Calculated properties

spinel cadmium indate (space group Fd-3m) by HSE06 hybrid DFT -> calculated smallest direct gap 2.608 eV